According to transition-state theory on rev-vdW-DF2//r2SCAN+rVV10, the reaction Ru(tmm)(CO)3 → Ru(tmm)(CO)2* + CO* (Ru(tmm)(CO)3 = tricarbonyl(trimethylenemethane)ruthenium) on clean Ir(111) (10 Pa gas pressure, 1.02 nm² cell) (remark: this method missed its lab check on sticking probabilities; the adsorbed molecule has a nearly broken bond) has a decadic logarithm of the rate coefficient in s⁻¹ for reaction out of the adsorbed state at 250 °C of 6.9.
According to harmonic transition-state theory on rev-vdW-DF2, ScHBr2* → ScBr2* + H* on Al/Sc-terminated Al3Sc(111) (remark: this method missed its lab check on barriers) has a log10 of the forward rate coefficient in s⁻¹ at 200 °C of 11.2, a log10 of the forward rate coefficient in s⁻¹ at 300 °C of 11.6, a log10 of the forward rate coefficient in s⁻¹ at 400 °C of 11.8 and a lg(k_rev/s⁻¹) at 300 °C, site-normalised, unit coverages of 10.9.
According to rev-vdW-DF2 on r2SCAN+rVV10 geometries, the reaction Si-O + HCl → Si-Cl + H-O of one molecule with one Si-O bond in porous OSG low-k dielectric (SiCOH) with Si:CH3 = 3:2 (represented by Si27C18O45H54) (one bond chosen as representative, 1.62 Å long, coordination 3 O + 1 C at the attacked Si and 2 Si at the leaving O, angle at that O 141°) (remark: the same calculation in r2SCAN+rVV10 missed its lab check on reaction energies; the glass is a bond-switching model) has a reaction energy relative to the gas-phase molecule and the pristine glass (negative = exothermic) of 0.35 eV.
According to B2GP-PLYP-D3(BJ)//ωB97X-D3(BJ), the dissociative attachment of a free electron to Zn(GeH3)Cl (gas phase, products Zn(GeH3)⁻ and Cl) (remark: not checked against measurements) has an E_th (thermochemical, 0 K) of 3.06 eV.
According to transition-state theory on rev-vdW-DF2//r2SCAN+rVV10, the reaction Ru(EtCp)2 → C14H17Ru* + H* (by C-H scission; Ru(EtCp)2 = bis(ethylcyclopentadienyl)ruthenium) at a full inhibitor layer of acetic acid (bound by AcOH → C2H3O* + O* + ½ H2; 3.9 per nm²) on clean Mo(110) (10 Pa gas pressure, 1.54 nm² cell) (remark: not checked against measurements; assumes that the H is carried off; with estimated vibrations) has a base-10 logarithm of the per-site net rate in s⁻¹ at 150 °C, assuming no competing reactions of -9.5, a base-10 logarithm of the per-site net rate in s⁻¹ at 250 °C, assuming no competing reactions of -8.0 and a base-10 logarithm of the per-site net rate in s⁻¹ at 350 °C, assuming no competing reactions of -6.9.
At the r2SCAN level, Si substituting for Ni at the coincidence interface of Pnma NiSi(010) with Ta-terminated WC-type TaN(0001) (one antisite in an interface area of 1.42 nm², surface-cell ratio 5:19, relative rotation 7.4°, mismatch accommodated in TaN (3.5%, -3%)) (remark: not checked against measurements; an idealized interface, with no sites tried inside the TaN; a lower, rearranged form on a fracture surface isn't counted; the host has moments that may be an artifact; the conductor would break within itself first) shows a free-surface segregation energy from a substitutional site in bulk NiSi (negative if bound) (antisite atom on the TaN fracture surface) of -2.43 eV.
According to optB88-vdW//rev-vdW-DF2, the reaction 2 RuCp2(g) + 3 SiH4(g) → Ru2Si3(s) + 10 C2H2(g) + 6 H2(g) (remark: this method missed its lab check, putting depositions too far uphill) has a reaction energy from total electronic energies of 17.23 eV, a ΔG_rxn (200 °C, each gas at 1 bar) of 8.05 eV, a ΔG_rxn (300 °C, each gas at 1 bar) of 6.35 eV and a ΔG_rxn (400 °C, each gas at 1 bar) of 4.63 eV.
At the LAK on r2SCAN geometries level, an O atom (bonded to 3 Ga; 3.27 Å from the defect) at an O vacancy holding two H (charge 0; as two H on metals; the missing O was bonded to 3 Ga; nearest metals Ga at 1.6 Å, Ga at 2.2 Å, Ga at 3.1 Å, Zn at 3.2 Å and Ga at 3.3 Å) in amorphous gallium zinc oxide with an atomic Ga:Zn ratio of 2:1 (remark: such values missed their lab check; a learned potential made the glass) shows a C_Q(¹⁷O) of 4.31 MHz.